Calculations on the lanthanum palladium arsenide LaPd₆As₄ (P6̄m2) with DFT (r2SCAN) yield an absorption of a small sphere in water (400 to 700 nm) of 19 μm²/μm³ and an absorption of a small sphere in water (700 to 1350 nm) of 6.8 μm²/μm³. With DFT (r2SCAN), we obtain for RbMgFe2Cl8 (C2/m) a mean spins with what they induce (Fe) of 4.49 μB. With r2SCAN shifted to the HSE06 gap, we obtain for ordered Hf₀.₅Ti₀.₅SiO₄ (I4̄m2) an onset of direct absorption at 1 per μm of 4.46 eV, a calculated onset above band gap of 0.21 eV, an onset of direct absorption at 10 per μm of 4.70 eV, a direct absorption at 589 nm of 0.00 per μm and an efficiency of an ideal solar cell 0.5 μm thick by direct absorption of 0.0 %. Calculations on the Sc-Ni-Ir-Zn compound Sc₄Ni₂IrZn (R3̄m) with DFT (r2SCAN) yield an energy of formation of -0.62 eV per atom. Calculations on the potassium sodium cobalt oxide K₂Na₄Co₂O₅ (P4₂/mnm) with r2SCAN+U yield an electrons per atom (filled shells, K 3p) of 5.9, a band centre from the valence band top (filled shells, K 3p) of -14.02 eV, an electrons per atom (filled shells, Co 3d) of 7.2, a band centre from the valence band top (filled shells, Co 3d) of -2.98 eV, an electrons per atom (filled shells, O 2p) of 5.3 and a band centre from the valence band top (filled shells, O 2p) of -2.30 eV. With DFT (r2SCAN), we obtain for the indium rhodium selenide InRh₄Se₈ (F4̄3m) an energy of formation of -0.53 eV per atom. With r2SCAN+SOC, we obtain for the barium tin phosphide Ba₃Sn₂P₄ (P2₁/c) a valence spin splitting of 0.00 meV, a valence spin splitting coefficient α of 0.00 eV Å, a conduction spin splitting of 0.00 meV and a conduction spin splitting coefficient α of 0.00 eV Å. With DFT (r2SCAN), we obtain for K2Zn6O7 (P42/mnm) a hole mass (along c) of 0.88 m_e.